When the SnS$_2$(1L)/Ga$_2$Se$_3$(1L) stack (polar Ga$_2$Se$_3$, α-In$_2$Se$_3$ prototype) (1×1 stacked on 1×1, lattice mismatch accommodated by straining the polar layer, when its dipole moment, initially directed away from SnS$_2$, is reversed) is calculated with HSE06 on r2SCAN+rVV10 geometries (remark: not checked against measurements; rough, as the gap is nearly or fully closed), the change in the SnS$_2$ valence band edge measured from the polar layer's valence band edge is -1.428 eV, the change in conduction band offset (SnS$_2$ CBM minus polar-layer CBM) is -1.372 eV and the change in the site-averaged electrostatic potential difference (SnS$_2$ minus polar layer) is 1.386 V.
When a SnS$_2$ monolayer on a polar single-layer CuInP$_2$Se$_6$ substrate (√3×√3 on 1×1 cells, rotated by 30°, the polar layer strained to fit, as the polar layer's dipole switches from away from SnS2 to toward it) is calculated with HSE06 on r2SCAN+rVV10 geometries (remark: not checked against measurements), the change in the SnS$_2$ valence band edge measured from the polar layer's valence band edge is -0.305 eV, the change in conduction band offset (SnS$_2$ CBM minus polar-layer CBM) is -0.796 eV and the change in the site-averaged electrostatic potential difference (SnS$_2$ minus polar layer) is 0.323 V.